Computed values

* AlCl₃ adsorbed at the a-Al₂O₃ surface with an F density of 7.2 per nm², coverage 0.90 per nm², intact: HSE06-D3//r2SCAN+rVV10 (remark: not checked against measurements; one small patch, and a learned potential made the glass; counts from the monomer, though the vapour can be largely dimers; the surface is metastable, as it has a lower form; a bond of the surface opens) adsorption energy (negative if bound) -2.04 eV
* SiO₂/4H-SiC(112̄0), added C atom (bonded to 1 O at 1.13 Å and 1 C at 1.35 Å with an angle of 170°; 0.7 Å into the amorphous SiO2 from the interface) at interstitial C (charge +2; 0.7 Å into the amorphous SiO2 from the interface) in a stack: HSE06 hybrid DFT (remark: one small model of the interface; atoms move off their sites) intrinsic-atomic-orbital (IAO) charge of C (ground state) 0.56 e
* F⁻-induced Si–N bond scission in Si(NH₂)₃-NHSi(NH₂)₃ (a cluster representing silicon nitride) in water, 3 further explicit waters, etchant at 1 mol/L, associative path: ωB97M-V/SMD//B3LYP-D4 (remark: this method missed its lab check; the change with temperature is unreliable; ωB97M-V's Si-N barriers are far below those from measured etch rates) Gibbs energy barrier at 80 °C (largest rise from the reactants or any minimum reached first) 91.1 kJ/mol, log10 of the Eyring rate per bond in s⁻¹ (80 °C, 1 mol/L of etchant) -0.6
* heavily tungsten-doped SnO₂ (P42/mnm) with 2.08% tin-site substitution (5.7×10²⁰ cm⁻³), periodic array of neutral dopants, at the undoped r2SCAN lattice: r2SCAN meta-GGA (remark: not checked against measurements) mean linear lattice strain if the cell were freed 0.087 %, lattice strain along c if the cell were freed 0.201 %, lattice strain perpendicular to c if the cell were freed 0.030 %, linear lattice strain per dopant density 1.52 Å³, theoretical change in the band gap from the dopants' lattice strain alone -0.035 eV
* isolated neutral Mg–Se atom pair, lowest electronic state found, head-on collision, by centre-of-mass energy: scalar-relativistic MP2 (remark: not checked against measurements) distance of closest approach (at 1000 eV) 0.4677 Å, distance of closest approach (at 3000 eV) 0.3088 Å
* baddeleyite-type HfO₂, complex of a La-on-Hf substitution and a missing O atom (La_Hf–v_O), on the O site with 3 Hf neighbours at a mean 2.08 Å, net spin 0 μB at charge -1 and 1 μB at charge -2: r2SCAN + one-dimensional multiphonon theory with HSE06 coupling (remark: one charge would lose its carrier to a band; such values missed their lab check badly, and real capture can be far faster) direct multiphonon capture cross-section at 300 K (electron capture at charge -1) 5.8e-20 cm²
* amorphous In-Zn-O with In:Zn = 1:1, In atom (bonded to 5 O; 2.14 Å from the defect) at an O vacancy (charge +2; the missing O was bonded to 3 In; nearest metals In at 1.9 Å, In at 2.1 Å, In at 2.6 Å, Zn at 2.9 Å and Zn at 3.3 Å): HSE06 on r2SCAN geometries (remark: such values missed their lab check, which had only other elements; a learned potential made the glass) quadrupole coupling C_Q of ¹¹⁵In -174 MHz
* gaseous Al(CH3)2Br, 10 Pa in 100 Pa of N2: unimolecular rate theory on ωB97M(2)//PBE0-D3(BJ) (remark: the same calculation in ωB97M-V missed its lab check on main-group rates) log10 of an upper bound on the total one-step unimolecular decomposition rate in s⁻¹ (100 °C) -31.0, log10 of an upper bound on the total one-step unimolecular decomposition rate in s⁻¹ (200 °C) -20.6, log10 of an upper bound on the total one-step unimolecular decomposition rate in s⁻¹ (300 °C) -13.9, log10 of an upper bound on the total one-step unimolecular decomposition rate in s⁻¹ (400 °C) -9.2, temperature at which an upper bound on the total one-step unimolecular decomposition rate reaches 0.01 s⁻¹ 645 °C
* amorphous SiO2 with 4.1 OH per nm², reaction O-H* + MoO2Cl2 → O-MoO2Cl* + HCl at a full inhibitor layer of trimethoxy(propyl)silane (bound by Si(nPr)(OMe)3 + H* → SiC5H13O2* + CH4O; 2.8 per nm²), less one molecule per cell,, 1.45 nm² cell, gas at 10 Pa: transition-state theory on r2SCAN+rVV10 (remark: not checked against measurements; one patch of a glass that a learned potential made; the slab has a lower form; with estimated vibrations) Arrhenius activation energy of the reaction from the adsorbed state (400 °C) 0.85 eV, log10 of the prefactor of the reaction from the adsorbed state in s⁻¹ (400 °C) 13.2, log10 of the rate constant of the reaction from the adsorbed state in s⁻¹ (400 °C) 6.8, log10 of the reverse rate constant in s⁻¹ (400 °C) 8.1, Arrhenius activation energy of desorption of the gaseous product (400 °C) 0.37 eV, log10 of the prefactor of desorption of the gaseous product in s⁻¹ (400 °C) 15.3
* gaseous WF3(NH2), name: amidotrifluorotungsten: ωB97M-V//ωB97X-D3(BJ) electronic energy of the triplet relative to the singlet 0.29 eV
* NH₂/NH-terminated amorphous Si₃N₄ (4.3 NH₂/nm², 4.3 NH/nm²), reaction N-H* + Ge2H6 → N-GeH2(GeH3)* + H2, 1.16 nm² cell: ωB97M-V//r2SCAN+rVV10 (remark: not checked against measurements; its edge-sharing tetrahedra may be unusually reactive; one patch of a glass that a learned potential made; the slab has a lower form) reaction energy (from the separated reactants to the adsorbed products) -0.20 eV, reaction energy (from the separated reactants to the separated products) -0.06 eV, desorption energy of the gaseous product 0.14 eV
* MIM structure with a monoclinic ZrO₂(010) dielectric, TiN(001) electrodes and 5.5 × 10¹⁴ cm⁻² of excess O, O atom (bonded to 1 Al at 2.00 Å and 5 Ti at 2.23 to 2.38 Å; bonded to the added Al; in the electrode's outer plane) at Al on N's site (2.0 Å into the monoclinic ZrO2(010) from the electrode's outer plane) in a stack: LAK ΔSCF on r2SCAN geometries (remark: atoms' shifts narrowly missed their lab check; one small model of the interface; includes a wider rearrangement of the stack; atoms move off their sites; the oxide's binding energies are probably too high) core-level O 1s binding energy (from the Fermi level, calibrated to one measured line) 530.91 eV
* zinc-blende SiC, Y-on-Si substitution (Y_Si), charge -1, no free-carrier scattering, 1e20 defects/cm³: HSE06 (partly with r2SCAN force constants) + T-matrix and Boltzmann transport (remark: the same calculation in r2SCAN missed its lab check on dopants that give free carriers; the defect's scattering is probably a little low; may not be converged in the phonon mesh; from a small supercell, whose images affect the defect strongly) lattice thermal conductivity at 300 K (with only the defect's force-constant change) 249 W/(m K)
* gaseous Si(iBu)Cl3, name: trichloro(isobutyl)silane: ωB97M-V//ωB97X-D3(BJ) Cl 3p share of the extra electron's orbital in the relaxed anion 34 %, Si 3p share of the extra electron's orbital in the relaxed anion 31 %, Si 3s share of the extra electron's orbital in the relaxed anion 24 %, share of the extra electron's orbital in the relaxed anion that lies outside the free atoms' occupied shells 5 %, root-mean-square radius of the extra electron's orbital in the relaxed anion 2.1 Å
* bare W(110), reaction MoOCl4 → MoOCl3* + Cl* at a full inhibitor layer of (dimethylamino)trimethylsilane (bound by SiMe3(NMe2) → SiC5H14N* + ½ H2; 2.0 per nm²), 1.48 nm² cell, gas at 10 Pa: transition-state theory on rev-vdW-DF2//r2SCAN+rVV10 (remark: not checked against measurements; the inhibitors move aside, over an unknown barrier; with estimated vibrations) Arrhenius activation energy of the reaction from the adsorbed state (400 °C) 0.54 eV, log10 of the rate constant of the reaction from the adsorbed state in s⁻¹ (400 °C) 9.2, log10 of the forward rate per site in s⁻¹, ignoring the reverse reaction (400 °C) 4.1
* Zn diffusion along the Σ5(310)[001] STGB in fcc Cu: RPBE (remark: the same calculation in r2SCAN missed its lab check) migration barrier of the pair of substitutional Zn and a vacancy on Cu sites (along [001]) 0.58 eV, migration barrier of the pair of substitutional Zn and a vacancy on Cu sites (along [1-30]) 0.68 eV, migration barrier of the Zn interstitial or interstitialcy (along [001]) 0.45 eV